First-principles data

C15 Ir$_{2}$La was studied in GGA-PBEsol, where its bulk modulus K equals 195 GPa.
C$_{2}$F$_{6}$Mn$_{6}$Si in P$\bar{3}$1m was studied in PBEsol+DMFT, where its maximum PM-phase persistent d-shell moment equals 4.175 Bohr magnetons and its maximum instantaneous local moment of a d shell equals 4.287 Bohr magnetons.
Within HSE, Pt2PdNi3 in P3m1 is found to have a heat of formation of -0.25 eV/atom.
AsBrSr$_{2}$ in R$\bar{3}$m (lattice parameters set to Sr$_{2}$AsCl values) was studied in GGA-PBEsol, where its C13 equals 28.45 GPa, its C33 equals 47.34 GPa, its C44 equals 27.70 GPa, its ν (Hill average) equals 0.259, its isotropic aggregate V$_{P}$ equals 3.896 km/s and its polycrystalline transverse sound velocity equals 2.222 km/s.
Within MACE-MPA-0 (machine-learned potential), CoPd4Sn5 in P4/mmm is found to have a bulk modulus K of 90 GPa.
Within r²SCAN, As$_{4}$SSc$_{6}$Te in C2/m (-1% strain applied along the [001] axis) is found to have a cell parameter a of 6.752 Å, a b-axis lattice constant of 11.72 Å, a lattice parameter c of 6.660 Å, a density of 4.868 g cm⁻³, an average nearest-neighbor distance of 2.671 Å and a minimum first-shell distance around As of 2.660 Å.
Pt in Fm-3m was studied in GGA-PBEsol, where its density equals 21.52 g cm⁻³, its average nearest-neighbor distance equals 2.771 Å, its cell parameter a equals 3.919 Å and its mean bond length between the Pt site and its 12 nearest neighbours equals 2.771 Å. Experiment gives it a density of 21.45 g/cm³ (native platinum) and a = 3.916 Å (fcc).
C$_{12}$H$_{8}$O$_{4}$S$_{4}$ in C222$_{1}$ (-2.4% (001) biaxial strain) was studied in HSE06+D3(BJ), where its theoretical VBM–CBM gap equals 2.42 eV.
AgCuO$_{4}$Sc$_{2}$ in P$\bar{6}$m2 was studied in MACE-MPA-0 (machine-learned potential), where its average volume per atom equals 13.7 A^3/atom.
Within DFT-LDA, magnesium titanate in R32 (ordered R32 structure with 12% unlike-atom pairs) (remark: doubtful: it includes the strain energy of another functional's geometry) is found to have an energy relative to the R$\bar{3}$ ordering with 25% unlike pairs of 185.8 meV per atom.
Within GGA-PBEsol, AlAsC$_{2}$Hf$_{4}$ in P$\bar{6}$m2 is found to have a DOS within ~0.2 eV of E$_{F}$ of 0.436 states/eV per atom.
In$_{4}$S$_{3}$Se$_{5}$ in Cm (ordered Cm structure with 52% unlike-atom pairs) was studied in r2SCAN+D3(BJ), where its heat of formation equals -0.56 eV/atom.
Within r²SCAN, Hf$_{3}$Mn$_{2}$Pd in P4/mmm (-1% (110) biaxial strain) (remark: doubtful) is found to have an elastic strain energy of 2.928 meV per atom.
Within MACE-MPA-0 (machine-learned potential), BaZrPd2Sb2 in P-3m1 is found to have a heat of formation of -0.87 eV/atom.
Within GGA-PBEsol, AgAl$_{2}$CuO$_{4}$ in P$\bar{6}$m2 (remark: without LO-TO splitting) is found to have a highest optical phonon frequency at Γ of 809 cm-1.
Within SOGGA11, CuGe$_{2}$SSe$_{2}$ in P3m1 is found to have a heat of formation of -0.19 eV/atom.